According to r2SCAN+rVV10, a free-standing (101) film of 10 cation layers cut from tetragonal (P42/nmc) HfO2 (indexed on a 3.6 × 3.6 × 5.2 Å cell, bare) (remark: not checked against measurements) has an average cation Bader charge in cation layer 1 from the surface (averaged over both surfaces) of 2.66 e, an average cation Bader charge in cation layer 2 from the surface (averaged over both surfaces) of 2.68 e, an average cation Bader charge in cation layer 3 from the surface (averaged over both surfaces) of 2.68 e, an average cation Bader charge in cation layer 4 from the surface (averaged over both surfaces) of 2.68 e and an average cation Bader charge in cation layer 5 from the surface (averaged over both surfaces) of 2.68 e.